Calculated properties

Q: What does HSE06 ΔSCF on r²SCAN+rVV10 geometries give for a C atom (in C5H5Mg; bonded to H, 2 C and Mg; one of 3 alike) of reacted MgCp2 (split into C5H5Mg (on O and Zn) and C5H5 (on In)) on bare amorphous InGaZnO4 (coverage 0.86 per nm²) (remark: its lab check passed, but had no case like this; one small patch, and a learned potential made the glass; other products may be lower)?
A: The C 1s binding energy (referenced to the vacuum level of the adsorbate-free surface, calibrated to one measured line) is 290.18 eV.

Q: What does optB88-vdW//rev-vdW-DF2 give for CH3NC(CH3)(O)NCH3_ads on ruthenium (0001) (remark: the same calculation in rev-vdW-DF2 missed its lab check)?
A: The formation energy relative to CH4(g), NH3(g), H2O(g) and H2(g) is 3.07 eV.

Q: What does r2SCAN give for Pt on Ni's site in NiSi in Pnma (MnP type structure, 96-site supercell) (remark: not checked against measurements)?
A: The site preference energy (by which it's more stable than Pt on Si's site, in the Si-rich limit) is 2.48 eV and the site preference energy (by which it's more stable than interstitial Pt, in the Si-rich limit) is 1.93 eV.

Q: What does r²SCAN+rVV10 give for pyridine adsorbed on diamond(100)-(2×1), with one H on each dimer atom (molecular adsorption, coverage 0.99 nm⁻²)?
A: The shortest nonbonded N···H distance between adsorbate N and surface H is 2.74 angstrom.

Q: What does ωB97M-V//ωB97X-D3(BJ) give for the gas-phase dissociative ionization e⁻ + SiH(OMe)3 → Si(OMe)3 + H⁺ + 2 e⁻ (remark: not checked against measurements)?
A: The thermochemical threshold at 0 K is 17.62 eV.

Q: What does ωB97X-D3(BJ) give for gaseous BMe(NH3) (name: ammine(methyl)boron)?
A: The stockholder (Hirshfeld) charge on B is -0.22 e, the Hirshfeld charge of the methyl ligand is -0.13 e and the sum of Hirshfeld atomic charges over the NH3 ligand is 0.35 e.

Q: What does r²SCAN ΔSCF on r²SCAN+rVV10 geometries give for a C atom (in C6H16N, which has no bond to the surface; bonded to 2 H, N and C; one of 3 alike) of reacted NEt3 (turned into C6H16N (with H from the slab, with no bond to the surface)) on TiN(111) with a complete O monolayer at the would-be N positions and 1/3 ML of H bound to O (at a coverage of 1.08/nm²) (remark: its lab check passed, but had no case like this; an idealized termination; other products may be lower; the hole is probably overscreened in this small cell; a charge-transfer final state, so the main line may lie higher)?
A: The carbon 1s electron binding energy below the Fermi level after calibration against a single experimental peak is 287.89 eV.

Q: What does LAK give for orthorhombic SrCdGe in Pnma, orthorhombic (relaxed using the r2SCAN functional, b the shortest axis and c the longest) (remark: its Fermi surface is small, so slight doping could change this greatly)?
A: The ballistic conductance per unit area across the (111) plane is 0.0303 ×10¹⁵ S/m².

Q: What does ωB97M-V/SMD//B3LYP-D4 give for the aqueous oxidation of the Si-C bond of SiF3-CH3 (a cluster model of a low-k organosilicate) by peracetic acid (3 additional explicit water molecules, 1 M etchant, stepwise oxidation) (remark: this method missed its lab check; probably too high, as this functional overestimates saddles with a long O-O bond)?
A: The gas-phase ΔE_el part of the activation Gibbs energy at 25 °C is 177.5 kJ/mol, the continuum solvation contribution to ΔG‡ at 25 °C is -101.6 kJ/mol, the ZPE contribution to ΔG‡ at 25 °C is 4.3 kJ/mol, the thermal contribution to the activation enthalpy (excluding zero-point energy) at 25 °C is -4.2 kJ/mol and the ΔG‡ − ΔH‡ at 25 °C (entropic term, −TΔS‡) is 62.7 kJ/mol.

Task: estimate the r2SCAN result for a Zn atom (bonded to 4 O; 3.97 Å from the defect) at interstitial H (charge -1; as H on metal; nearest metals Zn at 1.7 Å, Zn at 1.7 Å, Zn at 2.9 Å, In at 2.9 Å and Zn at 3.1 Å) in amorphous In-Zn-O with In:Zn = 1:3 (remark: such values missed their lab check; a learned potential made the glass; usually not the lowest form at this charge).
Answer: ⁶⁷Zn NQCC (C_Q) 31.3 MHz and EFG tensor asymmetry 0.32

Q: What does r²SCAN+rVV10 give for a substrate-free Hf0.5Zr0.5O2 film 3 cation layers thick, cut parallel to the (201) plane of the antipolar Pbca crystal (clean slab, Hf and Zr on alternating planes, indexed to a 10.0 × 5.2 × 5.1 Å bulk cell) (remark: not checked against measurements)?
A: The E(parent bulk) − E(monoclinic P21/c bulk) is 21.6 meV per cation.

Q: What does rev-vdW-DF2 give for an ordered monolayer of the amine C6H7N (R-NH2 → RNH2*, R = phenyl) on bare α-Al2O3(0001) (5.11 molecules per nm², 2 per cell) (remark: this kind of calculation missed its lab check)?
A: The d_SAM (top uncoated-surface atom to top adsorbate atom, excl. H) is 5.6 angstrom.